Computed values

surface obtained by adding 5.1 HBr units per nm² to clean Si(100) with p(2×2) dimer buckling, recoil ejection of SiH2 from the surface, kick along the outward normal to the group SiH2 as a whole, which has 2 Si-Si bonds to the surface and whose Si lies 2.05 Å below the highest atom, 1.18 nm² cell at 0 K by DFT (r2SCAN) (remark: this method missed its lab check on differences between elements' cohesive energies) -> E_removal (neutral SiH2 to infinite separation, unrelaxed) 5.16 eV
a-HfO2 carrying 6.7 OH nm⁻², 6.7 nm⁻² of which were then replaced by Br, recoil ejection of HfBr2 from the surface, kick along the outward normal to the group HfBr2 as a whole, which has 2 Hf-O and 1 Hf-Br bonds to the surface and whose Hf lies 2.07 Å below the highest atom, 1.19 nm² cell at 0 K by RPBE on r2SCAN geometries (remark: not checked against measurements; a learned potential made the glass) -> E_removal (neutral HfBr2 to infinite separation, unrelaxed) 10.11 eV
bare GaAs(110), recoil ejection of Ga from the surface, kick 25° from the outward normal at a random open azimuth to the Ga atom, which has 3 Ga-As bonds to the surface and lies 0.66 Å below the highest atom, 1.35 nm² cell at 0 K by r2SCAN+rVV10 on r2SCAN geometries (remark: not checked against measurements) -> energy cost of removing a neutral gallium atom with all atomic positions fixed 5.96 eV
MoS2 monolayer with 11.5 added O atoms/nm², recoil ejection of SO2 from the surface, kick along the outward normal to the group SO2 as a whole, which has 2 S-O bonds to the surface and whose S lies 3.55 Å below the highest atom, 1.40 nm² cell at 0 K by DFT (r2SCAN) (remark: not checked against measurements) -> E_removal (neutral SO2 to infinite separation, unrelaxed) 4.66 eV
bare NiSi(010), in the setting Pnma, whose b is the shortest axis, recoil ejection of Si from the surface, kick 25° from the outward normal at a random open azimuth to the Si atom, which has 4 Si-Ni and 1 Si-Si bonds to the surface and lies 0.01 Å below the highest atom, 1.13 nm² cell at 0 K by RPBE on r2SCAN geometries (remark: not checked against measurements) -> energy cost of removing a neutral silicon atom with all atomic positions fixed 5.37 eV
surface obtained by adding 4.7 HCl units per nm² to clean Ge(100) with p(2×2) dimer buckling, recoil ejection of Cl from the surface, kick along the outward normal to the Cl atom, which has 1 Cl-Ge bond to the surface and is outermost, 1.28 nm² cell at 0 K by PBEsol on r2SCAN geometries (remark: the same calculation in r2SCAN missed its lab check on differences between elements' cohesive energies) -> energy cost of removing a neutral chlorine atom with all atomic positions fixed 3.97 eV
surface of amorphous InGaZnO4, initially bare, where 0.9 O per nm² are each replaced by 2 F, recoil ejection of GaF from the surface, kick along the outward normal to the group GaF as a whole with ligands that it shared with its neighbours, which has 3 Ga-O, 1 Ga-F and 1 F-In bonds to the surface and whose Ga lies 1.48 Å below the highest atom, 1.16 nm² cell at 0 K by HSE06 on r2SCAN geometries (remark: not checked against measurements; a learned potential made the glass) -> E_removal (neutral GaF to infinite separation, unrelaxed) 9.07 eV
initially bare TiN(111), ending in Ti, then modified (N replaced by 3 Cl: 1.1 per nm²), recoil ejection of Cl from the surface, kick along the outward normal to the Cl atom, which has 3 Cl-Ti bonds to the surface and is outermost, 0.93 nm² cell at 0 K by r2SCAN+rVV10 on r2SCAN geometries (remark: not checked against measurements) -> energy cost of removing a neutral chlorine atom with all atomic positions fixed 5.19 eV
(111)-oriented copper with 1.5 × 10¹⁴ nitrogen atoms/cm² added to its bare surface, recoil ejection of N from the surface, kick along the outward normal to the N atom, which has 3 N-Cu bonds to the surface and is outermost, 0.66 nm² cell at 0 K by r2SCAN+rVV10 on r2SCAN geometries (remark: the same calculation in r2SCAN missed its lab check on differences between elements' cohesive energies) -> energy cost of removing a neutral nitrogen atom with all atomic positions fixed 3.65 eV
bare NiO(100), recoil ejection of Ni from the surface, kick along the outward normal to the Ni atom, which has 5 Ni-O bonds to the surface and lies 0.01 Å below the highest atom, 1.38 nm² cell at 0 K by PBEsol on r2SCAN geometries (remark: not checked against measurements) -> energy cost of removing a neutral nickel atom with all atomic positions fixed 6.49 eV
Si0.5Ge0.5(100)-(2×1) with one H on each dimer atom, then O added at 6.5 per nm², recoil ejection of O from the surface, kick along the outward normal to the O atom, which has 1 O-Ge and 1 O-Si bonds to the surface and lies 1.23 Å below the highest atom, 1.22 nm² cell at 0 K by DFT (r2SCAN) (remark: not checked against measurements) -> energy cost of removing a neutral oxygen atom with all atomic positions fixed 7.93 eV
initially bare Ru(10-10), then modified (added O: 13.1 per nm²), recoil ejection of RuO from the surface, kick along the outward normal to the group RuO as a whole with ligands that it shared with its neighbours, which has 8 Ru-Ru, 2 Ru-O and 2 O-Ru bonds to the surface and whose Ru lies 1.59 Å below the highest atom, 0.92 nm² cell at 0 K by PBEsol on r2SCAN geometries (remark: the same calculation in r2SCAN missed its lab check on differences between elements' cohesive energies) -> E_removal (neutral RuO to infinite separation, unrelaxed) 10.55 eV
clean GaP(110) surface, recoil ejection of Ga from the surface, kick along the outward normal to the Ga atom, which has 3 Ga-P bonds to the surface and lies 0.60 Å below the highest atom, 1.25 nm² cell at 0 K by HSE06 on r2SCAN geometries (remark: not checked against measurements) -> energy cost of removing a neutral gallium atom with all atomic positions fixed 6.38 eV